Crystal; Symmetry; System; Method; Result
Mn3Sn2S2; R-3m; -; PBEsol+DMFT; "largest persistent d-electron local moment in the paramagnet 1.980 μB; largest instantaneous d-shell moment m_inst 2.597 μB"
Cu₂NiSnO₄; P2/m, monoclinic; Zn substituting for Cu (Zn_Cu) (site 1 of 2), 1 out of 8; PBEsol+DMFT; "largest persistent d-electron local moment in the paramagnet 1.894 μB; largest instantaneous d-shell moment m_inst 1.925 μB"
ScTi₅Co₆; C2/m, monoclinic; Hf substituting for Ti (Hf_Ti) (site 2 of 3), 1 out of 10; PBEsol+DMFT; "largest persistent d-electron local moment in the paramagnet 0.461 μB; largest instantaneous d-shell moment m_inst 1.622 μB"
FeN₂; Pnnm, orthorhombic; (010) slab, 9.1 Å slab; PBEsol+DMFT; "largest persistent d-electron local moment in the paramagnet 0.815 μB; largest instantaneous d-shell moment m_inst 1.944 μB; mass enhancement m*/m 1.927"
Co₂PdNi₂; R-3m, rhombohedral; -; PBEsol+DMFT; "largest persistent d-electron local moment in the paramagnet 1.074 μB; largest instantaneous d-shell moment m_inst 1.722 μB; mass enhancement m*/m 2.625"
Na₃NbSe₄; I-43m, cubic; neutral antisite Nb on the Na sublattice (Nb_Na), 32 atoms per supercell; PBEsol+DMFT; "largest persistent d-electron local moment in the paramagnet 1.516 μB; largest instantaneous d-shell moment m_inst 2.114 μB"
InCrO₃; R-3, rhombohedral; neutral H in an interstitial position (Hᵢ), 40 atoms per supercell; PBEsol+DMFT; "largest persistent d-electron local moment in the paramagnet 3.867 μB; largest instantaneous d-shell moment m_inst 3.931 μB"
ε-Fe₅Al₈; -; -; PBEsol+DMFT; "largest persistent d-electron local moment in the paramagnet 1.315 μB; largest instantaneous d-shell moment m_inst 2.054 μB"
FeSn₂; Fmmm, orthorhombic; -; PBEsol+DMFT; "largest persistent d-electron local moment in the paramagnet 1.419 μB; largest instantaneous d-shell moment m_inst 2.135 μB"
PtAg3; Pm-3m; Fe substituting for Ag, 8.33% Fe; PBEsol+DMFT; "largest persistent d-electron local moment in the paramagnet 2.884 μB; largest instantaneous d-shell moment m_inst 2.974 μB"
RuCoNi2; R-3m; -; PBEsol+DMFT; "largest persistent d-electron local moment in the paramagnet 0.984 μB; largest instantaneous d-shell moment m_inst 1.680 μB; mass enhancement m*/m 2.296"
WCrMn4; F-43m; neutral Cr-on-W antisite, 24-atom cell; PBEsol+DMFT; "largest persistent d-electron local moment in the paramagnet 0.858 μB; largest instantaneous d-shell moment m_inst 2.309 μB"